Calculated properties

Na2ZnGeS4 (C2/c) by a symmetry test for piezoelectricity → (e31,f²/ε)_max 0.0 GPa, hydrostatic charge constant (dh) 0.0 pC/N, maximum shear-mode piezoelectric charge coefficient 0.0 pC/N, largest squared coupling factor of the thickness-shear mode 0.0 %
TiSnO4 (P2/c) by a symmetry test for piezoelectricity → (e31,f²/ε)_max 0.0 GPa, hydrostatic charge constant (dh) 0.0 pC/N, maximum shear-mode piezoelectric charge coefficient 0.0 pC/N, largest squared coupling factor of the thickness-shear mode 0.0 %
RbVB2O6 (P21/c) by a symmetry test for piezoelectricity → (e31,f²/ε)_max 0.0 GPa, hydrostatic charge constant (dh) 0.0 pC/N, maximum shear-mode piezoelectric charge coefficient 0.0 pC/N, largest squared coupling factor of the thickness-shear mode 0.0 %
A-type praseodymium(III) oxide by a symmetry test for piezoelectricity → (e31,f²/ε)_max 0.0 GPa, hydrostatic charge constant (dh) 0.0 pC/N, maximum shear-mode piezoelectric charge coefficient 0.0 pC/N, largest squared coupling factor of the thickness-shear mode 0.0 %
NaHoTi2O6 (Pbcm) by a symmetry test for piezoelectricity → (e31,f²/ε)_max 0.0 GPa, hydrostatic charge constant (dh) 0.0 pC/N, maximum shear-mode piezoelectric charge coefficient 0.0 pC/N, largest squared coupling factor of the thickness-shear mode 0.0 %